r²SCAN+rVV10 gives Y-doped polar orthorhombic HfO2 (Pca2₁) with Y on 6.25% of cation sites and charge-compensating vacancies on 1.56% of O sites (coherent with the (111) plane of the polar phase at +2% biaxial strain, in its own most stable orientation, one SQS supercell (Hf30Y2O63)) a volume per cation site of 34.24 Å³ and a mean in-plane stress (positive if tensile) of 6.6 GPa.